{"compound": "NaTl", "system": "slab cut parallel to the (110) plane, approx. thickness 8 Å, La instead of the outermost Na", "method": "DFT-LDA", "workfunction [eV]": 3.47}
{"compound": "PdPtSn8", "space_group": "C222", "system": "(100) surface, 6.4 Å film", "method": "DFT (PBEsol)", "electronic DOS in a window of about ±0.2 eV centered on the Fermi energy [states/eV per atom]": 0.326}
{"compound": "Ga3PSb2", "space_group": "#44", "system": "(100) face, 4.2 Å thick layer", "method": "DFT (PBEsol)", "ionization potential (IP) [eV]": 5.03}
{"compound": "Cd3Zn3Se3Te2S", "space_group": "#8", "method": "PET-OMat-S (machine-learned potential)", "V/N [Å³ per atom]": 28.0}
{"compound": "BaSrZrTiO6", "space_group": "#25", "method": "vdW-DF-C09", "remark": "doubtful", "hole effective mass m_h* harmonically averaged over directions [m0]": 1.208}
{"compound": "Ag", "method": "DFT-LDA", "remark": "doubtful", "electronic DOS in a window of about ±0.4 eV centered on the Fermi energy [states/eV per atom]": 0.254}
{"compound": "TaW3Si8", "space_group": "Cmmm", "system": "(010) surface, 7.9 Å film", "method": "DFT (PBEsol)", "electronic DOS in a window of about ±0.2 eV centered on the Fermi energy [states/eV per atom]": 0.614}
{"compound": "InAl3As4", "space_group": "Cc", "method": "MACE-MPA-0+D3(BJ) (machine-learned potential)", "formation energy [eV/atom]": -0.35}
{"compound": "LuTaO4", "space_group": "#7", "system": "(010) face, 10.1 Å thick layer", "method": "DFT (r2SCAN)", "ionization potential (IP) [eV]": 7.63}
{"compound": "GaAl2As3", "space_group": "#156", "system": "V_As[0] center (next to 4 Al), 24 atoms/cell", "method": "HSEsol", "calculated gap between the highest occupied and lowest unoccupied levels [eV]": 0.000}
{"compound": "filled skutterudite LaFe4Sb12", "system": "Fe_Sb[0] center, 34 atoms/cell", "method": "DFT (PBE)", "remark": "doubtful", "total spin moment per cell [Bohr magnetons]": 1.212, "maximum site-projected spin moment [Bohr magnetons]": 2.532}
{"compound": "BN", "space_group": "#42", "system": "isolated sheet, 5 ML", "method": "GLLB-SC", "hole effective mass m_h* harmonically averaged over directions [m0]": 1.543}